First-principles data

Crystal  Symmetry  Case  Method  Average outward breathing displacement of the defect's nearest neighbours [Å]  Largest displacement magnitude among host-lattice atoms [Å]
Ga4NP2As  Pmm2  neutral As vacancy, 32-atom cell  DFT (r2SCAN)  -0.159  0.451
HfZr₂Pt₄Sb₄  I4̄2m  neutral V_Zr, periodic cell with 33 atoms  DFT (r2SCAN)  0.073  0.111
BaCaMg  I4mm  neutral Ba vacancy, 27-atom cell  DFT (r2SCAN)  -0.019  0.212
LaPdHg  P31m  neutral V_Hg, periodic cell with 27 atoms  DFT (r2SCAN)  0.034  0.094
HfPtPd₂  Cmcm  neutral V_Hf, periodic cell with 32 atoms  DFT (r2SCAN)  -0.021  0.054
Mg2Zr2Ti  I4/mmm  neutral Mg vacancy, 65-atom cell  DFT (r2SCAN)  -0.037  0.167
LaMnSi  P4/nmm  neutral La_Mn, periodic cell with 24 atoms  DFT-PBEsol  0.408  0.412
ScInAl₆N₈  P3m1  neutral Sc_In, periodic cell with 64 atoms  DFT (r2SCAN)  -0.044  0.057
Al2TaNbO8  Cm  neutral O vacancy (site 2 of 8), 36-atom cell  hybrid DFT (HSE06)  -0.045  0.133
HfNiAuAl  P3̄m1  neutral V_Hf, periodic cell with 32 atoms  DFT (r2SCAN)  -0.007  0.122
MgCd₂HgSe₄  Pmm2  neutral V_Hg, periodic cell with 32 atoms  DFT (r2SCAN)  -0.212  0.241
YRhAuAg  Pmmm  neutral Ag_Rh, periodic cell with 32 atoms  DFT (r2SCAN)  0.035  0.118